First-principles data

Formula  Space group  System  Functional  Lowest Γ-point phonon frequency excluding acoustic modes (imaginary reported as negative) [1/cm]
Ga2Se2S  Cm  -1.5% biaxial strain in the (100) plane  PET-OMAD-S+D3(BJ) (machine-learned potential)  41.80